Calculations on a gain peak (mostly the antisymmetric deformation of CH3 bonded to N) in the infrared difference spectrum (after less before, reacting groups only, field normal to the surface, 20 cm-1 line width) of the step Hf-O-H* + SiH(NMe2)3 → Hf-O-SiH(NMe2)2* + HNMe2 (earlier: HfCl4 binds at O-H and loses Cl as HCl, then H2O replaces the grafted group's Cl with OH, releasing HCl (three times)) on α-cristobalite SiO<sub>2</sub>(101) slab bearing 4.9 single silanols (≡Si-OH) per square nanometer of surface (1.6 nm² supercell) with r2SCAN+rVV10 (remark: not checked against measurements; the product may have lower forms) yield a gain in integrated IR intensity per cell, taken as that of one line of matching height of 11 km/mol.